DFT results

| Formula | Functional | Remark | Result | expt. |
|---|---|---|---|---|
| InN(0001)A/ThS₂(001) heterointerface | r²SCAN+rVV10 with HSE06 band edges | - | VBO (InN relative to ThS₂) -0.24 eV; CBO (InN relative to ThS₂) -1.20 eV | - |
| trigonal Si₃N₄(10-10)/CaF₂(110) heterointerface | r²SCAN+rVV10 with HSE06 band edges | - | VBO (Si₃N₄ relative to CaF₂) 3.79 eV; CBO (Si₃N₄ relative to CaF₂) 0.44 eV | - |
| I-42d MgGeP2(001) on F-43m AlAs(100), fit 2 | r²SCAN+rVV10 | not checked against measurements | VBO (MgGeP₂ relative to AlAs) -0.11 eV; CBO (MgGeP₂ relative to AlAs) -0.10 eV | - |
| Tb₂O₂Te(103)/BeTe(110) heterointerface | r²SCAN+rVV10 with HSE06 band edges | 4f levels left out | VBO (Tb₂O₂Te relative to BeTe) -0.28 eV; CBO (Tb₂O₂Te relative to BeTe) -0.90 eV | - |
| P42/mcm AgTaF6(102) on P3121 GeO2(10-11) | r²SCAN+rVV10 with HSE06 band edges | - | VBO (AgTaF₆ relative to GeO₂) 1.89 eV; CBO (AgTaF₆ relative to GeO₂) 1.65 eV | - |
| P4/nmm SnO(001) on F-43m SiC(100) | r²SCAN+rVV10 with HSE06 band edges | - | VBO (SnO relative to SiC) 1.47 eV; CBO (SnO relative to SiC) -0.52 eV | - |
| RbCl(100)/Pb₃O₄(100) heterointerface | r²SCAN+rVV10 with HSE06 band edges | - | VBO (RbCl relative to Pb₃O₄) -1.13 eV; CBO (RbCl relative to Pb₃O₄) 3.42 eV | - |
| I4/mmm Ca2ZnN2(110) on P21/c La2SiO5(010) | r²SCAN+rVV10 with HSE06 band edges | - | VBO (Ca₂ZnN₂ relative to La₂SiO₅) 2.59 eV; CBO (Ca₂ZnN₂ relative to La₂SiO₅) -2.06 eV | - |
| F-43m GaP(110) on I-42d AgGaS2(110) | r²SCAN+rVV10 with dielectric-dependent hybrid r²SCAN band edges | this method missed its lab check | VBO (GaP relative to AgGaS₂) 0.74 eV; CBO (GaP relative to AgGaS₂) 0.39 eV | - |
| BeTe(100)/Ba₂ZrS₄(001) heterointerface | r²SCAN+rVV10 with HSE06 band edges | - | VBO (BeTe relative to Ba₂ZrS₄) 1.89 eV; CBO (BeTe relative to Ba₂ZrS₄) 2.91 eV | - |
| Si(100)/ZnIn₂Se₄(100) heterointerface | r²SCAN+rVV10 with HSE06 band edges | - | VBO (Si relative to ZnIn₂Se₄) 0.76 eV; CBO (Si relative to ZnIn₂Se₄) 0.06 eV | - |
| ZnSnSb₂(110)/InSb(110) heterointerface | HSE06 | not checked against measurements | VBO (ZnSnSb₂ relative to InSb) 0.09 eV; CBO (ZnSnSb₂ relative to InSb) 0.36 eV | - |
| cubic GaN(100)/Sc₂O₃(100) heterointerface | r²SCAN+rVV10 with HSE06 band edges | - | VBO (GaN relative to Sc₂O₃) 1.88 eV; CBO (GaN relative to Sc₂O₃) -0.81 eV | the interface of GaN with Sc2O3: valence band offset 0.4 eV (GaN's edge is the higher, plasma-enhanced MBE film, XPS), conduction band offset 2.1 eV (Sc2O3's edge is the higher, plasma-enhanced MBE film, XPS) |
| P63mc ZnO(11-20) on P-43m Cu3TaS4(100) | r²SCAN+rVV10 with HSE06 band edges | - | VBO (ZnO relative to Cu₃TaS₄) -0.46 eV; CBO (ZnO relative to Cu₃TaS₄) -0.79 eV | - |
| Ge₂Sb₂Te₅(0001)/BaF₂(111) heterointerface | r²SCAN+rVV10 with HSE06 band edges | - | VBO (Ge₂Sb₂Te₅ relative to BaF₂) 4.23 eV; CBO (Ge₂Sb₂Te₅ relative to BaF₂) -4.27 eV | - |
| CaSb₂O₆(11-20)/CaSnF₆(01-12) heterointerface | r²SCAN+rVV10 with HSE06 band edges | - | VBO (CaSb₂O₆ relative to CaSnF₆) 2.01 eV; CBO (CaSb₂O₆ relative to CaSnF₆) -1.15 eV | - |